Calculated properties

Calculations on SnGe2Si3N8 (R-3m) with PBEsol (remark: without LO-TO splitting) yield a highest optical phonon frequency at Γ of 866 cm⁻¹.
Calculations on ordered AgScS0.5Se1.5 (C2) with HISS yield a bulk modulus B of 51 GPa.
Calculations on ScB3N4 (Pm) with RS-DDH yield a calculated band-gap energy of 2.08 eV.
With rSCAN, we obtain for AuAgCo4Hf2 (I4/mmm) (remark: doubtful: it includes the strain energy of another functional's geometry) an enthalpy of mixing ΔH_mix from the P4/mmm end members HfCo2Au and HfCo2Ag of -0.499 meV atom⁻¹.